We ran WC on the (11$\bar{2}$0) hexagonal niobium diboride surface (film 9.3 angstroms in thickness) (remark: doubtful: it includes the strain energy of another functional's geometry) and found that its surface formation energy is 3.00 J m⁻².
When Janus PtSSe is calculated with PBE+D3(BJ), the a is 3.677 Å and the length of lattice vector c is 4.702 Å.
We ran r2SCAN+D3(BJ) on a free-standing 2D crystal of barium tetrafluorostannate (BaSnF4) in P4/nmm, tetragonal (2-layer) and found that its mean nearest-neighbor separation is 2.321 Å, its out-of-plane distance between the outermost atoms is 19.20 Å and its mean interlayer d-spacing is 10.90 Å.
We ran DFT (PBE) on AgPt in P4/mmm and found that its orientationally averaged unscreened plasma frequency is 6.662 eV, its intraband plasma energy for polarisation parallel to the basal plane is 7.442 eV, its Drude plasma frequency for light polarized along c is 4.729 eV, its orientationally averaged ρλ figure of merit is 8.794 10⁻¹⁶ Ω m², its ab-plane ρ × λ is 7.029 10⁻¹⁶ Ω m² and its ρ$_{0}$ × λ (∥ c) is 17.68 10⁻¹⁶ Ω m².